When orthorhombic PbKBr$_3$ in Cmcm is calculated with HSE06 hybrid DFT, the calculated band gap is 3.6 eV.
We ran HSE06 hybrid DFT on hexagonal ZrO in P-62m and found that its calculated band gap is 0.0 eV.
When monoclinic Pd$_4$Ca$_4$Ge$_3$ in C2/c is calculated with r2SCAN meta-GGA, the calculated band gap is 0.0 eV.
When hexagonal Ba$_7$H$_{12}$I$_2$ in P$\bar{6}$ is calculated with HSE06 hybrid DFT, the calculated band gap is 4.1 eV.
We ran HSE06 hybrid DFT on triclinic C$_{32}$H$_{30}$O$_8$S$_2$ in P$\bar{1}$ and found that its calculated band gap is 1.1 eV.
We ran r2SCAN+U on Ag6MgMo10O33 in P1 and found that its calculated band gap is 1.3 eV.
We ran r2SCAN meta-GGA on Hf2Co6B in Fm-3m and found that its calculated band gap is 0.0 eV.
When hexagonal AcCl$_3$ in P6$_3$/m is calculated with HSE06 hybrid DFT, the calculated band gap is 6.4 eV.